{"compound": "dhcp Al", "space_group": "P63/mmc", "method": "DFT-PBE", "remark": "doubtful", "average electron speed at the Fermi level [10⁵ m/s]": 12.70}